When 1T-VCl2 is calculated with r2SCAN+U+rVV10, the calculated least direct gap is 3.24 eV.

When double perovskite RuLa2LiO6 is calculated with DFT (r2SCAN) (remark: without LO-TO splitting), the top optical phonon is 684 cm-1.

We ran r2SCAN+U and HSE06 on V2TiMnO6 (P1, triclinic) and found that its largest longitudinal e is 1.66 C/m², its largest longitudinal d is 12.9 pC/N, its largest shear d is 24.6 pC/N, its size of hydrostatic d is 2.2 pC/N, its largest longitudinal g is 67.5 mV m/N and its largest thickness coupling k2 is 5.6 %.

We ran DFT (r2SCAN) on GaTaO4 (Pnc2) (remark: signs depend on the cell's orientation) and found that its electrons' part of the Pockels coefficient (r33) is 0.46 pm/V, its electrons' part of the Pockels coefficient (r51) is 0.06 pm/V, its electrons' part of the Pockels coefficient (r42) is 0.01 pm/V, its electrons' part of the Pockels coefficient (r13) is 0.06 pm/V and its electrons' part of the Pockels coefficient (r23) is 0.01 pm/V.

When positive charge carriers (holes) in Pt2NiSe6 (C2/m, monoclinic) is calculated with r2SCAN + SOC (remark: The undoped crystal's own electrons and holes change the coefficient by 10 μV/K or more up to 10²⁰ per cm³ at 300 K, up to 10²⁰ at 600 K and up to 10²¹ at 900 K, and the second set's often at heavier doping and lower temperature too. Those values, of which some even have their sign reversed, hang on the overlap, and on giving electrons and holes the same relaxation time. r2SCAN can close a real gap. HSE06 gives these bands a gap of 0.11 eV), the Seebeck coefficient at 300 K (doping 1e+18 per cm³) is -63 μV/K, the Seebeck coefficient at 300 K (doping 1e+19 per cm³) is -60 μV/K, the Seebeck coefficient at 300 K (doping 1e+20 per cm³) is -30 μV/K and the Seebeck coefficient at 300 K (doping 1e+21 per cm³) is 27 μV/K.

We ran DFT (r2SCAN) on Pr(HCO2)3 (R3m, rhombohedral) and found that its strongest infrared line is 1597 cm-1, its strongest infrared line's intensity is 4124 km/mol, its total infrared intensity is 7284 km/mol and its highest polar longitudinal frequency is 3035 cm-1.

When ordered Hg0.5Cd0.5Te (Cm, monoclinic) is calculated with HSE06 + SOC, the undoped Seebeck coefficient (third, 300 K) is -617 μV/K, the undoped Seebeck coefficient (third, 600 K) is -295 μV/K and the undoped Seebeck coefficient (third, 900 K) is -192 μV/K.

We ran DFT (r2SCAN) on Cu2ZnO4 (I41/amd) (at 300 K) and found that its median speed (heat carriers along the worst direction) is 1.8 km/s and its median lifetime (heat carriers along the worst direction) is 50 ps.

We ran DFT (r2SCAN) on K2CdO2 (Pbcn) and found that its rms displacement along one axis at 0 K (K) is 0.062 Å, its rms displacement along one axis at 0 K (Cd) is 0.042 Å and its rms displacement along one axis at 0 K (O) is 0.067 Å.

When Mg3ZnO4 (Cm) is calculated with DFT (r2SCAN), the specific heat at 300 K is 0.739 J/(g K).

When Al2CTe (I-42d, tetragonal) (at T = 300 K) is calculated with DFT (r2SCAN), the frequency below which heat is carried (50%) is 61 cm-1 and the frequency below which heat is carried (90%) is 202 cm-1.

We ran HSE06 + SOC on conduction electrons in AuPb2I7 (P-1, triclinic) and found that its Seebeck coefficient at 300 K (doping 1e+18 per cm³) is -635 μV/K, its Seebeck coefficient at 300 K (doping 1e+19 per cm³) is -437 μV/K, its Seebeck coefficient at 300 K (doping 1e+20 per cm³) is -243 μV/K and its Seebeck coefficient at 300 K (doping 1e+21 per cm³) is -65 μV/K.

We ran r2SCAN+U on OsCoBaO6 (P312, trigonal) (at T = 600 K) and found that its frequency below which heat is carried in 100 nm grains (50%) is 62 cm-1 and its frequency below which heat is carried in 100 nm grains (90%) is 229 cm-1.

We ran r2SCAN + SOC on positive charge carriers (holes) in In2Te5(I) (Cc, monoclinic) (remark: The undoped crystal's own electrons and holes change the coefficient by 10 μV/K or more up to 10¹⁸ per cm³ at 900 K, and the second set's often at heavier doping and lower temperature too. Those values hang on the gap, and on giving electrons and holes the same relaxation time. r2SCAN usually makes a gap too narrow. HSE06 gives these bands a gap of 1.22 eV) and found that its Seebeck coefficient at 300 K (doping 1e+18 per cm³) is 574 μV/K, its Seebeck coefficient at 300 K (doping 1e+19 per cm³) is 377 μV/K, its Seebeck coefficient at 300 K (doping 1e+20 per cm³) is 192 μV/K and its Seebeck coefficient at 300 K (doping 1e+21 per cm³) is 45 μV/K.

When conduction electrons in NbCuF6 (Fm-3m, cubic) is calculated with r2SCAN + SOC (remark: The undoped crystal's own electrons and holes change the coefficient by 10 μV/K or more up to 10²⁰ per cm³ at 600 K and up to 10²¹ at 900 K, and the second set's often at heavier doping and lower temperature too. Those values, of which some even have their sign reversed, hang on the gap, and on giving electrons and holes the same relaxation time. r2SCAN usually makes a gap too narrow. HSE06 gives these bands a gap of 1.89 eV; The electrons are so heavy that they may hop rather than move in bands, which the calculation assumes), the Seebeck coefficient at 600 K (doping 1e+18 per cm³) is 386 μV/K, the Seebeck coefficient at 600 K (doping 1e+19 per cm³) is 229 μV/K, the Seebeck coefficient at 600 K (doping 1e+20 per cm³) is -398 μV/K and the Seebeck coefficient at 600 K (doping 1e+21 per cm³) is -273 μV/K.

We ran DFT (r2SCAN) on Sc2Ag2GeO6 (C2/m, monoclinic) (at T = 300 K) and found that its frequency below which heat is carried in 100 nm grains (50%) is 115 cm-1 and its frequency below which heat is carried in 100 nm grains (90%) is 258 cm-1.

We ran DFT (r2SCAN) on Cd4BeSe5 (I-4) and found that its powder d is 19.8 pm/V, its largest d with pump and harmonic polarised alike is 27.1 pm/V and its Miller ratio is 0.128 pm/V.

When conduction electrons in MoTe2 (P-6m2, hexagonal) is calculated with r2SCAN + SOC (remark: The undoped crystal's own electrons and holes change the coefficient by 10 μV/K or more up to 10¹⁸ per cm³ at 900 K, and the second set's often at heavier doping and lower temperature too. Those values hang on the gap, and on giving electrons and holes the same relaxation time. r2SCAN usually makes a gap too narrow. HSE06 gives these bands a gap of 1.25 eV), the Seebeck coefficient at 900 K (doping 1e+18 per cm³) is -472 μV/K, the Seebeck coefficient at 900 K (doping 1e+19 per cm³) is -574 μV/K, the Seebeck coefficient at 900 K (doping 1e+20 per cm³) is -384 μV/K and the Seebeck coefficient at 900 K (doping 1e+21 per cm³) is -192 μV/K.

We ran DFT (r2SCAN) on Ba2UO2(PO4)2 (P-1) (at 300 K) and found that its lattice thermal conductivity (a) is 1.2 W/(m K), its lattice thermal conductivity (b) is 1.1 W/(m K) and its lattice thermal conductivity (c) is 1.1 W/(m K).

When BiNiO5As (P-1, triclinic) (at T = 600 K) is calculated with r2SCAN+U, the lattice thermal conductivity is 2.5 W/(m K), the isotopically pure lattice thermal conductivity is 2.5 W/(m K), the lattice thermal conductivity in 100 nm grains is 1.9 W/(m K), the lattice thermal diffusivity is 0.86 mm²/s, the isochoric heat capacity is 2.91 MJ/(m³ K) and the heat capacity weighted anharmonic linewidth percent of frequency is 4.3.

We ran DFT (r2SCAN) on delafossite AgYbO2 and found that its vibrational free energy (50 K) is 49 meV/atom, its vibrational free energy (100 K) is 45 meV/atom, its vibrational free energy (200 K) is 29 meV/atom, its vibrational free energy (298 K) is 4 meV/atom, its vibrational free energy (600 K) is -112 meV/atom and its vibrational free energy (1000 K) is -323 meV/atom.

When ZnCdMg6O8 (P4/mmm, tetragonal) is calculated with DFT (r2SCAN), the electronic permittivity is 3.50, the ionic permittivity is 10.8, the refractive index is 1.87, the birefringence is 0.035, the reflectance below the gap is 0.092 and the electronic polarisability is 17.3 Å³ per formula unit.

When C4H14Cl2NO8Sm (P21, monoclinic) is calculated with DFT (r2SCAN) (remark: signs depend on the cell's orientation), the second-harmonic coefficient (d16) is -0.35 pm/V, the second-harmonic coefficient (d22) is 0.33 pm/V, the second-harmonic coefficient (d23) is 0.29 pm/V and the second-harmonic coefficient (d14) is -0.20 pm/V.

When FeCuF6 (R-3, rhombohedral) is calculated with r2SCAN+U, the highest phonon frequency is 611 cm-1, the highest longitudinal phonon frequency at gamma is 593 cm-1, the mean phonon frequency is 302 cm-1, the Debye temperature of the mean phonon frequency is 580 K, the widest phonon gap is 28 cm-1 and the zero point energy is 56.2 meV/atom.

When MnLa2O6 (C2/c, monoclinic) (at T = 600 K) is calculated with r2SCAN+U, the frequency below which heat is carried (50%) is 54 cm-1 and the frequency below which heat is carried (90%) is 319 cm-1.

We ran DFT (r2SCAN) on the O 1s level in cubic NbSrO3 (reference: IrO2, in space group 136) and found that its binding energy from the Fermi level is 531.10 eV, its binding energy shift is 1.10 eV, its initial state part of the shift is 0.51 eV and its screening part of the shift is 0.58 eV.

When rocksalt BaO is calculated with DFT (r2SCAN), the band gap at 300 K in r2SCAN is 2.15 eV. When it is measured, the band gap is 3.8 eV.

We ran DFT (r2SCAN) on MgTe6O13 (R-3, rhombohedral) and found that its rms displacement along one axis at 298 K (Mg) is 0.088 Å, its rms displacement along one axis at 298 K (Te) is 0.088 Å and its rms displacement along one axis at 298 K (O) is 0.105 Å.

When PtSe4 (P21/c, monoclinic) (at T = 300 K) is calculated with r2SCAN+rVV10 (remark: metallic, and in good metals electrons carry most of the heat; the lattice part leaves out scattering by electrons, so may be too high), the lattice thermal conductivity (a) is 1.3 W/(m K), the lattice thermal conductivity (b) is 8.8 W/(m K) and the lattice thermal conductivity (c) is 6.2 W/(m K).

We ran DFT (r2SCAN) on CrB-type CaSi and found that its electron phonon coupling lambda is 0.24, its three lowest branches share of lambda is 19 %, its superconducting temperature is 0.00 K, its superconducting temperature anisotropic is 0.00 K, its Sommerfeld coefficient with phonon enhancement is 2.0 mJ/(K² mol of formula units) and its states of both spins at Fermi level is 0.35 per eV per atom.

When W3O8 (Pbam, orthorhombic) is calculated with r2SCAN+U, the mean phonon frequency is 386 cm-1, the Debye temperature of the mean phonon frequency is 740 K, the widest phonon gap is 14 cm-1, the zero point energy is 71.8 meV/atom and the isochoric specific heat at 298 K is 0.298 J/(g K).

When I-Cu2WS4 (I-42m) (at 600 K) is calculated with r2SCAN+rVV10, the lattice thermal conductivity is 3.2 W/(m K), the isotopically pure lattice thermal conductivity is 3.2 W/(m K), the lattice thermal conductivity in 100 nm grains is 2.4 W/(m K), the lattice thermal diffusivity is 1.7 mm²/s, the isochoric heat capacity is 1.91 MJ/(m³ K) and the heat capacity weighted anharmonic linewidth percent of frequency is 4.0.